Computed values

Crystal	Symmetry	Theory	rms Fermi velocity [10⁵ m/s]	a-axis plasma frequency [eV]	b-axis plasma energy ħω_p [eV]	ω<sub>p</sub>,c [eV]
MnIrSi	Pnma	r²SCAN	1.93	0.53	0.50	0.47